Simulation summary

[PBE] Ba2YNbO6 [Fm-3m], (110) surface, 6.0 Å film: ionisation energy = 4.97 eV
[PBEsol] AlAs (aluminum arsenide), film, in (10-10) orientation,, approximately 14 Å thick, with Sb on the outermost As sites: ionisation energy = 4.46 eV